{"compound": "FrLa(CO3)2", "space_group": "C2/c", "method": "r²SCAN + spin-orbit coupling", "valence-band spin splitting [meV]": 0.00, "valence-band linear Rashba/Dresselhaus spin-splitting coefficient [eV Å]": 0.00, "spin-splitting energy ΔE (CB) [meV]": 0.00, "conduction band spin splitting parameter α_c [eV Å]": 0.00}
{"compound": "MnRhPdZn intermetallic", "space_group": "F-43m", "method": "DFT-r2SCAN", "mean Mn Bader volume [Å3]": 10.5, "mean Rh Bader volume [Å3]": 17.4, "mean Pd Bader volume [Å3]": 16.8, "mean Zn Bader volume [Å3]": 11.2}
{"compound": "MgPd5Pt2 intermetallic", "space_group": "Pbam", "method": "DFT-r2SCAN", "cell volume per atom [Å³/atom]": 15.1}
{"compound": "Ca5LaPd6 intermetallic", "space_group": "Cmmm", "method": "DFT-r2SCAN", "reflectivity (450 nm) [%]": 43, "reflectivity (550 nm) [%]": 61, "reflectivity (633 nm) [%]": 67, "reflectivity (650 nm) [%]": 68}
{"compound": "calcium lanthanum silver fluoride (Ca2LaAgF8)", "space_group": "I4/mmm", "method": "DFT-r2SCAN", "B_0 [GPa]": 83}
{"compound": "yttrium chromium platinum germanide (Y2CrPt4Ge3)", "space_group": "P-4m2", "method": "DFT-HSE06", "calculated band-gap energy [eV]": 0.00}
{"compound": "ZnInON", "space_group": "Pmc2_1", "method": "DFT-r2SCAN", "m_e*[100] [mₑ]": 0.064, "m_e*[010] [mₑ]": 0.070, "effective mass of electrons along the crystallographic c axis [mₑ]": 0.084}
{"compound": "NiAuAl4 intermetallic", "space_group": "P4/mmm", "method": "DFT-r2SCAN", "g(E_F) [per eV per atom]": 0.34}
{"compound": "VH2P3O10", "space_group": "P2_1/c", "method": "r²SCAN+U", "K/G": 1.25, "longitudinal sound velocity [km s⁻¹]": 4.99, "shear-wave speed c_s [km s⁻¹]": 3.10, "mean sound velocity v_m [km s⁻¹]": 3.42, "T_Debye [K]": 449, "minimum phonon thermal conductivity [W/(m K)]": 1.2}
{"compound": "barium strontium bismuth sulfide (Ba2Sr2Bi2S)", "space_group": "I4/mmm", "method": "r²SCAN+rVV10", "5p orbital population per Ba atom (occupied states)": 6.0, "occupied Ba 5p band centre relative to the VBM [eV]": -13.96, "6s orbital population per Bi atom (occupied states)": 1.8, "occupied Bi 6s band centre relative to the VBM [eV]": -9.51, "6p orbital population per Bi atom (occupied states)": 4.9, "occupied Bi 6p band centre relative to the VBM [eV]": -0.97}
{"compound": "samarium chromium oxide (SmCrO4)", "space_group": "I4_122", "method": "DFT-HSE06", "remark": "4f moments left out", "maximum magnitude of the atomic-sphere moment μ(Cr) [μB]": 0.78}
{"compound": "HfTiCu2Si4", "space_group": "P4mm", "method": "DFT-r2SCAN", "calculated band-gap energy [eV]": 0.00}
{"compound": "NiPd4Cu intermetallic", "space_group": "P4/mmm", "method": "DFT-r2SCAN", "electric field gradient V_zz at Ni [×10²¹ V/m²]": 3.59, "Ni-site field-gradient asymmetry parameter": 0.00, "magnitude of the Ni quadrupole coupling constant [MHz]": 14.1, "highest NQR transition frequency for Ni [MHz]": 7.03, "electric field gradient V_zz at Cu [×10²¹ V/m²]": -0.98, "Cu-site field-gradient asymmetry parameter": 0.00}
{"compound": "Hf2Ti4Ge3N3", "space_group": "C2/c", "method": "DFT-r2SCAN", "resistivity × MFP, worst axis [×10⁻¹⁶ Ω m²]": 24.7}
{"compound": "K2NaAlF6", "space_group": "Fm-3m", "method": "DFT-r2SCAN", "electron DOS effective mass [mₑ]": 0.54, "effective conduction band density of states (300 K) [cm^-3]": 9.9e+18, "energy separation to the next conduction band [eV]": 2.56, "valence-band hole effective mass [mₑ]": 5.5, "hole DOS mass m_dh [mₑ]": 18, "N_v at 300 K [cm^-3]": 1.9e+21}
{"compound": "Sc3O4I", "space_group": "Cmcm", "method": "DFT-r2SCAN", "a-axis hole mass m_h,a [mₑ]": 0.94, "b-axis hole effective mass [mₑ]": 2.0, "hole effective mass along [001] [mₑ]": 2.5}
{"compound": "Zr6RuSn2 intermetallic", "space_group": "P-62m", "method": "DFT-r2SCAN", "mean Zr Bader volume [Å3]": 18.2, "mean Ru Bader volume [Å3]": 26.9, "mean Sn Bader volume [Å3]": 30.5}
{"compound": "SrSnSe2", "space_group": "R-3m", "method": "r²SCAN+rVV10", "ΔH_f [eV/atom]": -1.36}
{"compound": "Ca3PtGa3 intermetallic", "space_group": "C2/m", "method": "DFT-r2SCAN", "mean Ca Bader volume [Å3]": 15.3, "mean Pt Bader volume [Å3]": 30.6, "mean Ga Bader volume [Å3]": 29.8}
{"compound": "C6H4Cl2CuN2", "space_group": "P2_1/c", "method": "r²SCAN+rVV10", "formation energy relative to the convex hull [meV atom⁻¹]": 283, "E_coh [eV/atom]": 4.88, "density [g/cm³]": 2.03}
{"compound": "rubidium copper gold sulfide (Rb2CuAuS2)", "space_group": "C2/m", "method": "r²SCAN+rVV10", "cell volume per atom [Å³/atom]": 30.6}
{"compound": "rubidium potassium rhodium oxide (RbKRh2O4)", "space_group": "P-6m2", "method": "DFT-HSE06", "calculated direct band gap [eV]": 3.50, "calculated band gap in the presence of spin-orbit coupling [eV]": 3.20}
{"compound": "SrAg2Al2", "space_group": "I4/mmm", "method": "DFT-r2SCAN", "magnitude of the Al quadrupole coupling constant [MHz]": 2.76, "highest NQR transition frequency for Al [MHz]": 0.829}
{"compound": "strontium cobalt boride (SrCoB)", "space_group": "P4/nmm", "method": "r²SCAN+rVV10", "CIELAB lightness": 66, "color coordinate a*": -1, "b* value": 11, "CIELAB chroma C*": 11}